Simulation summary

Within rev-vdW-DF2, La2W4SiGe3C2 (I4mm, #107) is found to have an E_form of -0.30 eV atom⁻¹.

LaCN2Cl (P21/m, #11) was studied in DFT (r2SCAN), where its E_form equals -1.49 eV atom⁻¹.

cadmium zinc lead antimonide (CdZnPb2Sb4) (I-4, #82) was studied in SevenNet-l3i5 (machine-learned potential), where its E_form equals 0.02 eV atom⁻¹.

Within PET-MAD-S 1.6 (machine-learned potential), In3B2As5 (Imm2, #44) is found to have an E_form of -0.05 eV atom⁻¹.

intermetallic SrLa2YRu (P4/mmm, #123) was studied in DFT (r2SCAN), where its E_form equals -0.16 eV atom⁻¹.

MgCu2GeTe4 (I-42m) was studied in DFT (r2SCAN), where its E_form equals -0.34 eV atom⁻¹.

Within rev-vdW-DF2, ordered HgSe0.2Te0.8 (R3m, #160) (remark: doubtful: it includes the strain energy of another functional's geometry) is found to have an E_form of -0.08 eV atom⁻¹.

Within r²SCAN+SOC, intermetallic Ta4Pt (C2/m, #12) (remark: doubtful: it includes the strain energy of another functional's geometry) is found to have an E_form of -0.22 eV atom⁻¹.

BaPtNiAs2 (I-4m2) was studied in DFT (PBEsol), where its E_form equals -0.67 eV atom⁻¹.

Within DFT (r2SCAN), intermetallic VNi2Zn (P4/mmm, #123) is found to have an E_form of -0.22 eV atom⁻¹.

intermetallic LaCuAuAg (R3m, #160) was studied in SevenNet-l3i5 (machine-learned potential), where its E_form equals -0.39 eV atom⁻¹.

Within hybrid DFT (HSE06), Mo4C (I41/amd) (remark: doubtful: it includes the strain energy of another functional's geometry) is found to have an E_form of 0.31 eV atom⁻¹.

intermetallic YRuIrGa2 (I-4m2, #119) was studied in DFT (r2SCAN), where its E_form equals -0.65 eV atom⁻¹.

Within DFT (PBEsol), intermetallic V6Mo3Mn2Cr (Cmmm, #65) is found to have an E_form of -0.15 eV atom⁻¹.

Within MS-PBEl, LaZnAl (C2/m) (remark: doubtful: it includes the strain energy of another functional's geometry) is found to have an E_form of -0.36 eV atom⁻¹.

Within DFT (PBEsol), half-Heusler MgAuSn (F-43m, #216) is found to have an E_form of -0.49 eV atom⁻¹.

Within hybrid DFT (HSE06), indium gallium aluminum antimonide (InGa2Al3Sb6) (P3m1, #156) is found to have an E_form of -0.25 eV atom⁻¹.

Within BEEF-vdW, NbReSe2Te2 (P3m1, #156) is found to have an E_form of -0.27 eV atom⁻¹.

Within DFT (PBEsol), CaLa2CuAl3Ge2 (Amm2) is found to have an E_form of -0.58 eV atom⁻¹.

Within DFT-LDA, intermetallic ZnSn2 (C2/m, #12) is found to have an E_form of 0.20 eV atom⁻¹.

Within MS-PBEl, SrLaAg2Sn2 (P-3m1) is found to have an E_form of -0.64 eV atom⁻¹.

rubidium silver telluride (RbAgTe) (P63/mmc, #194) was studied in DFT (PBEsol), where its E_form equals -0.61 eV atom⁻¹.

Within hybrid DFT (HSE06), intermetallic Pt4Hg (R-3m, #166) is found to have an E_form of 0.03 eV atom⁻¹.

Within DFT-LDA, HfSn2GeO8 (Imm2, #44) (remark: doubtful: it includes the strain energy of another functional's geometry) is found to have an E_form of -2.48 eV atom⁻¹.